At the r²SCAN level, Ta5Nb3O12 (P1) shows a ΔHf of -2.65 eV atom⁻¹.